DFT-r2SCAN predicts that interstitial H near the interface of orthorhombic HfO2(100) on amorphous SiO2 (0.7 Å into the amorphous SiO2 from interface 1, bonded to 1 O at charge +1, bonded to 1 Si at charge -1) (remark: one site in one model; shallow levels aren't counted) has a thermodynamically stable charge state at E_F = E_VBM of orthorhombic HfO₂ of 1 e and a favored charge state at E_F = E_C of orthorhombic HfO₂ of -1 e.
DFT-r2SCAN gives a missing oxygen atom near the interface of o-HfO₂(100) on a-Al₂O₃ (z = 1.9 Å into a-Al₂O₃ (z = 0 at interface 2), bonding neighbors: 3 Al) (remark: one site in one model; shallow levels aren't counted; a lower structure may be missing) a thermodynamically stable charge state at E_F = E_VBM of orthorhombic HfO₂ of 2 e and a favored charge state at E_F = E_C of orthorhombic HfO₂ of 0.00 e.